Simulation summary

Compound & Case & Functional & Remark & Stable charge from the valence band maximum to the conduction band minimum of ZnO [e] \\
\hline
near-interfacial O vacancy in the am-Al2O3/ZnO(11-20) heterostructure & 5.3 Å from interface 2 in a-Al2O3, coordinated by 3 Al & HISS & one site in one model; shallow levels aren't counted; a nearby site is lower; a lower state of another sort isn't counted; a lower structure may be missing & 2 \\